First-principles data

Task: estimate the r2SCAN+rVV10 result for orthorhombic TiAg₂Fr₂Se₄ in C222, No. 21.
Answer: formation energy -1.08 eV/atom